Within DFT (r2SCAN), Ti2Zn2Al7 (C2/m, #12) is found to have a ρλ along the worst axis of 36.1 ×10⁻¹⁶ Ω m².

Within DFT (r2SCAN), Y5AlS4 (I4/m, #87) is found to have a ρλ along the worst axis of 26.6 ×10⁻¹⁶ Ω m².

Within DFT (r2SCAN), La5Zn4Ga (P4/mmm) is found to have a ρλ along the worst axis of 25.5 ×10⁻¹⁶ Ω m² and a transport spin polarisation of -6 %.

Sr3Al4Si2 (C2/m, #12) was studied in DFT (r2SCAN), where its ρλ along the worst axis equals 44.7 ×10⁻¹⁶ Ω m².

Within r2SCAN+rVV10, Sn2SbSe3 (Immm) is found to have a ρλ along the worst axis of 40.3 ×10⁻¹⁶ Ω m².

Sc3Ru2Ir (P4/mmm, #123) was studied in DFT (r2SCAN), where its ρλ along the worst axis equals 9.32 ×10⁻¹⁶ Ω m².

CrUSe3 (Pnma, #62) was studied in DFT (r2SCAN), where its ρλ along the worst axis equals 106 ×10⁻¹⁶ Ω m² and its transport spin polarisation equals 100 %.

Within DFT (r2SCAN), Y6C2AsS3 (C2/m) is found to have a ρλ along the worst axis of 45.8 ×10⁻¹⁶ Ω m².

Zr13S24 (P-1, #2) was studied in DFT (r2SCAN), where its ρλ along the worst axis equals 267 ×10⁻¹⁶ Ω m².

Y5ZrSb6 (C2/m, #12) was studied in r2SCAN+rVV10, where its ρλ along the worst axis equals 39.1 ×10⁻¹⁶ Ω m².

ScPd3Au3 (R-3, #148) was studied in DFT (r2SCAN), where its ρλ along the worst axis equals 16.7 ×10⁻¹⁶ Ω m².

Within DFT (r2SCAN), Zr5Sb3S (P6_3/mcm, #193) is found to have a ρλ along the worst axis of 32.3 ×10⁻¹⁶ Ω m².

Cu2Si (P-62m, #189) was studied in DFT (r2SCAN), where its ρλ along the worst axis equals 16.8 ×10⁻¹⁶ Ω m².

Within DFT (r2SCAN), Nd2Rh2In (P4/mbm, #127) is found to have a ρλ along the worst axis of 28.7 ×10⁻¹⁶ Ω m².

Na2PdH2 (I4/mmm, #139) was studied in DFT (r2SCAN), where its ρλ along the worst axis equals 637 ×10⁻¹⁶ Ω m².

Within DFT (r2SCAN), Ca2LaMg2In2 (R-3m, #166) is found to have a ρλ along the worst axis of 43.5 ×10⁻¹⁶ Ω m² and a transport spin polarisation of 29 %.

Cs2Na(CO3)2 (R-3m, #166) was studied in DFT (r2SCAN), where its ρλ along the worst axis equals 432 ×10⁻¹⁶ Ω m² and its transport spin polarisation equals -100 %.

Within DFT (r2SCAN), YAg2Al3 (P6/mmm) is found to have a ρλ along the worst axis of 25.3 ×10⁻¹⁶ Ω m².

Within DFT (r2SCAN), Ca3Pt2In2 (Pbcm, #57) is found to have a ρλ along the worst axis of 66.8 ×10⁻¹⁶ Ω m².

Within DFT (r2SCAN), PtAuZn4 (C2/m) is found to have a ρλ along the worst axis of 11.2 ×10⁻¹⁶ Ω m².

Within DFT (r2SCAN), SrAg2Al (P6_3/mmc, #194) is found to have a ρλ along the worst axis of 34.4 ×10⁻¹⁶ Ω m².

Within DFT (r2SCAN), Sc5ZrCo4 (P4/mmm, #123) is found to have a ρλ along the worst axis of 207 ×10⁻¹⁶ Ω m².

Within DFT (r2SCAN), MoRh2Pt (Amm2, #38) is found to have a ρλ along the worst axis of 14.5 ×10⁻¹⁶ Ω m².

Within DFT (r2SCAN), Sc5HfZr2 (Pbam, #55) is found to have a ρλ along the worst axis of 25.6 ×10⁻¹⁶ Ω m².